Simulation summary

Li4PbSnSr2 (Pmm2)
functional: HSE06 hybrid DFT
computed bandgap: 0.00 eV

C6H5IN2O2 (P-1)
functional: HSE06 hybrid DFT
computed bandgap: 2.32 eV

CsF6Np (R-3)
functional: HSE06 hybrid DFT
computed bandgap: 3.50 eV

O8Se3Sr2 (P-1)
functional: r2SCAN meta-GGA
computed bandgap: 3.96 eV

BaH4O4P2 (Ccce)
functional: HSE06 hybrid DFT
computed bandgap: 6.58 eV

TlAcTa2O7 (P4/mmm)
functional: HSE06 hybrid DFT
computed bandgap: 3.73 eV

ErCu4Au (F-43m)
functional: r2SCAN meta-GGA
remark: 4f levels left out
computed bandgap: 0.00 eV

Br6CsUV (P312)
functional: HSE06 hybrid DFT
computed bandgap: 3.06 eV

NiCoTeO6 (P42nm)
functional: HSE06 hybrid DFT
computed bandgap: 0.75 eV

BeCl3H4N (P1)
functional: HSE06 hybrid DFT
computed bandgap: 6.66 eV

AlVO3 (P1)
functional: HSE06 hybrid DFT
computed bandgap: 2.16 eV

Bi2CoTm6 (P-62m)
functional: r2SCAN+rVV10
remark: 4f levels left out
computed bandgap: 0.00 eV

CaMnO6Te (P312)
functional: GW (G0W0 from r2SCAN)
computed bandgap: 4.41 eV

O7TaY3 (Cmcm)
functional: GW (G0W0 from r2SCAN)
computed bandgap: 5.80 eV

CaTa2O(P4O13)(P2O7) (C2/m)
functional: HSE06 hybrid DFT
computed bandgap: 4.85 eV

CCuO5Sr2 (I4/m)
functional: HSE06 hybrid DFT
computed bandgap: 2.76 eV